Calculated properties

K4AuCuAs2 in C2/m, neutral Cu interstitial, 32-atom cell, from the pure elements; LDA (remark: doubtful: it includes the strain energy of another functional's geometry); E_f 1.79 eV
Sr3Au4Al2 in C2/m, no. 12, neutral Sr interstitial (Sr_i), 27-atom supercell, referenced to the pure elements; PET-OMat-S (machine-learned potential); E_f 1.67 eV
VNi7 in Fm-3m, no. 225, neutral vacant Ni site (Va_Ni) (next to 12 Ni), Ni-rich case, periodic cell with 32 atoms; MACE-MPA-0 (machine-learned potential); E_f 1.56 eV
CuZrI6 in C2, no. 5, neutral vacant Zr site (VZr), 32-atom supercell, referenced to the pure elements; LDA (remark: doubtful: it includes the strain energy of another functional's geometry); E_f 6.19 eV
Lu2AlNbO7 in Cm, no. 8, neutral vacant O site (VO) (site 3 of 5), 33-atom supercell, referenced to the pure elements; PBEsol; E_f 6.18 eV
BaYAgS2Se in Cmcm, no. 63, neutral vacant Ba site (VBa), 36-atom supercell, referenced to the pure elements; r2SCAN+rVV10; E_f 6.88 eV
Mg2CdZnO4 in Pm, no. 6, neutral vacant Mg site (VMg) (site 1 of 4), 32-atom supercell, referenced to the pure elements; r2SCAN+D3(BJ) (remark: doubtful: it includes the strain energy of another functional's geometry); E_f 8.77 eV
Hf8C3N3 in P-1, no. 2, neutral vacant C site (VC) (site 1 of 2), 28-atom supercell, referenced to the pure elements; HSE06 (remark: doubtful: it includes the strain energy of another functional's geometry); E_f 1.73 eV